Simulation summary

## D019 Fe3Sn (P6_3/mmc), j: 0.55, double counting: fixed, bands: r2scan, kelvin: 600
r²SCAN+DMFT at 600 K with J = 0.55 eV and a fixed double counting, paramagnetic, with an assumed rate for phonons results
paramagnet's resistivity at 600 K by DMFT: 92 μΩ cm

## Sc2GeTe4 (C2/m)
G0W0 with spin-orbit coupling results
calculated band gap: 0.91 eV

## B3 CaTe, (210) face
r²SCAN+rVV10 results
remark: perhaps lowered by a distortion
surface energy: 0.55 J/m2

## TlMnCl3 (Pnma)
r2SCAN results
density: 4.87 g/cm³
energy above competing phases: -8 meV/atom
cohesive energy: 3.31 eV/atom
measured: TlMnCl3 (phase not stated): density = 4.76 g/cm³ (immersion in toluene)

## Os3Ge7 (Im-3m)
r2SCAN results
shear modulus: 29 GPa
Young's modulus: 82 GPa

## NiMn2Ti3(PO4)6 (R3)
r²SCAN+U results
shear modulus: 60 GPa
Young's modulus: 156 GPa

## Li3LaBi2 (P-3m1)
HSE06 results
remark: without spin-orbit coupling
calculated band gap: 0.30 eV

## Ti2V2O7 (P-1), temperature: 300
r²SCAN+U results
remark: without scattering by spins
lattice thermal conductivity in its best direction at 300 K by the Boltzmann equation in r2SCAN+U: 11.41 W/(m K)
mean lattice thermal conductivity with one isotope of each element at 300 K by the Boltzmann equation in r2SCAN+U: 10.26 W/(m K)
lattice thermal conductivity along a at 300 K by the Boltzmann equation in r2SCAN+U: 9.90 W/(m K)
lattice thermal conductivity along b at 300 K by the Boltzmann equation in r2SCAN+U: 11.02 W/(m K)
lattice thermal conductivity along c at 300 K by the Boltzmann equation in r2SCAN+U: 9.98 W/(m K)

## CaMgAl3 (I-4m2)
r2SCAN results
net moment: 0.00 μB/atom

## CaAuGa (Pnma)
the Boltzmann equation for a metal (r²SCAN, scaled by Ziman's formula, with PBEsol's spin-orbit correction) results
phonon-limited resistivity at 77 K by Ziman's formula in r2SCAN, with any correction for spin-orbit coupling: 7.56 μΩ cm

## InAsSe (Pnma)
HSE06 results
calculated band gap: 1.20 eV

## NbNi2B2 (C2/m), spin-orbit: if heavy
phonons alone in r²SCAN, at 300 K results
phonon-limited resistivity at 300 K: 30.91 μΩ cm
mean free path of electrons at 300 K in r2SCAN, with any correction for spin-orbit coupling: 5.1 nm

## γ-FeO2H (Cmcm)
r²SCAN+U with the gap of HSE06, with independent particles results
film's extinction coefficient k at 248 nm: 0.95
film's refractive index n at 248 nm: 2.50

## RhAuBi4 (C2/m)
r²SCAN+rVV10 results
shear modulus: 19 GPa
Young's modulus: 52 GPa

## Zr3N2 (R-3c), (01-12) face
r2SCAN results
surface energy: 2.00 J/m2

## Ba3Nb4O12 (Im-3m)
r2SCAN results
remark: without scattering by electrons; metallic, and in good metals electrons carry most of the heat; the lattice part leaves out scattering by electrons, so may be too high
electronic thermal conductivity by Wiedemann Franz at 300 K: 39.00 W/(m K)
lattice thermal conductivity along a at 300 K by the Boltzmann equation in r2SCAN: 9.35 W/(m K)
lattice thermal conductivity along b at 300 K by the Boltzmann equation in r2SCAN: 9.35 W/(m K)
lattice thermal conductivity along c at 300 K by the Boltzmann equation in r2SCAN: 9.35 W/(m K)
mean lattice thermal conductivity with one isotope of each element at 300 K by the Boltzmann equation in r2SCAN: 9.38 W/(m K)
lattice thermal conductivity in its best direction at 300 K by the Boltzmann equation in r2SCAN: 9.35 W/(m K)

## Ni7Ir3 (C2/m)
r2SCAN results
volume: 11.8 Å³/atom

## TlTaTeO6 (P312)
r2SCAN results
bulk modulus: 59 GPa

## Na2LiTiF6 (P2_1/c)
r²SCAN+U results
bulk modulus: 58 GPa

## CaGe2O5 (P-1), temperature: 300, grain: 20
PBEsol results
lattice thermal conductivity in its best direction at 300 K by the Boltzmann equation in PBEsol: 7.55 W/(m K)
mean lattice thermal conductivity with one isotope of each element at 300 K by the Boltzmann equation in PBEsol: 6.41 W/(m K)
share of the heat-carrying phonons' scattering that is by four-phonon collisions at 300 K by the Boltzmann equation in PBEsol: 6.7 %
free path beyond which half of the heat is carried at 300 K by the Boltzmann equation in PBEsol: 23.9 nm
lattice thermal conductivity along a at 300 K by the Boltzmann equation in PBEsol: 6.00 W/(m K)
lattice thermal conductivity along b at 300 K by the Boltzmann equation in PBEsol: 6.15 W/(m K)

## TiWRe (P4mm), (102) face
r2SCAN results
surface energy: 3.32 J/m2

## ScSbO3 (R3m)
r²SCAN, of the electrons alone, at long wavelengths results
birefringence: 0.118
refractive index: 2.089

## Y2O2(O2) (P-3m1)
r²SCANh results
calculated band gap: 4.44 eV

## Ga4GeS4 (Pa-3)
r2SCAN results
shear modulus: 33 GPa
Young's modulus: 80 GPa